## In2VF6 in C2/m, no spin
LDA+U results
remark: doubtful: it includes the strain energy of another functional's geometry
total energy referenced to the ferromagnetically initialised calculation: 1143 meV per V atom

## ordered WSe1.25Te0.75 in Cm
DFT (LDA) results
hole effective mass mh* harmonically averaged over directions: 0.996 mₑ

## Y6Rh2Al5ZnGe4 in Amm2
r²SCAN+D3(BJ) results
mean atomic volume: 19.3 Å^3/atom

## Co2PtTiSi2 in P-4m2
OFR2 results
density of states N(E) averaged over approximately EF ± 0.2 eV: 1.023 states/eV per atom

## MnBiO3 in Pm-3m
AM05 results
density of states N(E) averaged over approximately EF ± 0.2 eV: 0.305 states/eV per atom
spin polarisation of the electronic states near the Fermi level: -32.37 %
largest local spin magnetic moment μ_spin: 3.359 μB
experimental value: MnBiO3 (monoclinic perovskite, C2): ordered moment = 3.2 μB (for Mn, 20 K, neutron powder diffraction)

## Zn2CrO4 in C2/c, lattice fixed to that of Zn2WO4
hybrid DFT (HSE06) results
computed bandgap: 2.54 eV

## ordered In2.5Al0.5N2P in P3m1, -1% axial strain in the [11-20] direction
PET-OMat-S (machine-learned potential) results
mean atomic volume: 18.1 Å^3/atom

## Cd3PbTe4 in Pm-3m
optB88-vdW results
density of states N(E) averaged over approximately EF ± 0.2 eV: 0.299 states/eV per atom

## Na3CrH6 in C2/m
DFT (r2SCAN) results
computed bandgap: 2.95 eV

## SrFeAl2 in P21/m
hybrid DFT (HSE06) results
computed bandgap: 0.00 eV

## Ga4Al2As3Bi3 in P3m1
DFT (PBEsol) results
incompressibility: 52 GPa

## SbNi2GaO6 in R3
DFT (r2SCAN) results
formation energy from the elements: -1.54 eV atom⁻¹

## CI4 in C2/c, at 8 gigapascals
r²SCAN+D3(BJ) results
mean atomic volume: 27.0 Å^3/atom

## Y2ZrIr3 in P4/mmm
DFT (r2SCAN) results
mean atomic volume: 19.3 Å^3/atom

## MnFe3S4 in P-42m, lattice fixed to that of MnFe3Se4
DFT (PBEsol) results
average nearest-neighbour interatomic distance: 2.192 Å
mean bond length between the S site and its 4 nearest neighbours: 2.231 Å

## Lu2Fe2O3Se2 in I4/mmm
hybrid DFT (HSE06) results
remark: doubtful: it includes the strain energy of another functional's geometry
formation energy from the elements: -2.18 eV atom⁻¹

## OsCuC5N6O in I4mm
DFT (r2SCAN) results
largest local spin magnetic moment μ_spin: 0.707 μB
median optical transition energy: 6.886 eV

## EuSrTi2O6 in I-42m, at 4 gigapascals
mBEEF results
magnetic moment: 0.70 μ_B/atom

## MnPt2Ni3 in Pmmm, at 8 gigapascals
PBEsol+DMFT results
maximum PM-phase persistent d-shell moment: 3.293 μB
largest instantaneous d-shell magnetic moment: 3.515 μB

## V2TiZr2N5 in R3m, uniaxial strain ∥ [0001]: +1.5%, transverse dimensions constant
DFT (r2SCAN) results
density of states N(E) averaged over approximately EF ± 0.2 eV: 0.514 states/eV per atom
total energy per atom referenced to zero strain: 3.063 meV per atom
axial stress under uniaxial loading (tensile positive): 6.646 GPa

## Sc2FeGa4Sn2 in I4/mmm, +1.5% biaxial strain in the (001) plane
DFT (LDA) results
mean atomic volume: 18.2 Å^3/atom

## Zr2HgAl in P4/mmm
DFT (PBEsol) results
incompressibility: 114 GPa

## K5AuAs2 in R-3m
TASK results
remark: doubtful
hole effective mass mh* harmonically averaged over directions: 3.170 mₑ

## CoCu3 in Cmmm, lattice fixed to that of CoPt3
DFT (PBEsol) results
remark: doubtful
magnetocrystalline anisotropy energy E_MCA (positive favors an easy axis): 0.005 meV per atom
MAE per unit volume (positive for easy-axis anisotropy): 0.059 MJ/m³

## Bi2GaS4Cl in C2/m, at 1.5 gigapascals
DFT (r2SCAN) results
computed bandgap: 1.69 eV

## CrNi5Cu2 in I4/mmm
PBEsol+DMFT results
maximum PM-phase persistent d-shell moment: 2.299 μB
largest instantaneous d-shell magnetic moment: 2.958 μB

## Nb4Mo8IrRh3 in Cm, -1.5% biaxial strain parallel to (001)
hybrid DFT (HSE06) results
mean atomic volume: 15.3 Å^3/atom

## Tl2LiCrH6 in P-3m1
MS2 results
mean atomic volume: 13.1 Å^3/atom

## Pb3MgHg2Te6 in Cmmm
hybrid DFT (HSE06) results
computed bandgap: 0.00 eV

## KHg4Bi3 in P4/mmm
DFT (r2SCAN) results
density of states N(E) averaged over approximately EF ± 0.2 eV: 0.360 states/eV per atom

## Cs5AuO2Te in P4/mmm, uniaxial strain ∥ [001]: +1.5%, transverse dimensions constant
DFT (r2SCAN) results
median optical transition energy: 6.029 eV
total energy per atom referenced to zero strain: 0.967 meV per atom
axial stress under uniaxial loading (tensile positive): 0.579 GPa

## CeCu2Al3 in P6/mmm
LDA+SOC results
density of states N(E) averaged over approximately EF ± 0.2 eV: 1.417 states/eV per atom
largest local spin magnetic moment μ_spin: 0.315 μB
highest atom-resolved orbital moment mL in absolute value: 0.317 μB